Computed values

Crystal	Symmetry	Theory	Formation enthalpy [eV/atom]
trigonal Cd1 I6 Pb2	#162	HSE06+D3	-0.66
YTcSi	P4/nmm	DFT-r2SCAN	-0.62
monoclinic As7 Ge4 In1 Rb2	#8	r2SCAN+rVV10	-0.26
Mg4CdS5	R3m	DFT-HSE06	-1.41